DFT results

compound & space group & theory & theoretical minimum direct band gap [eV] \\
\hline
PtS8Zr3 & P-3m1, no. 164 & rev-vdW-DF2 & 1.133 \\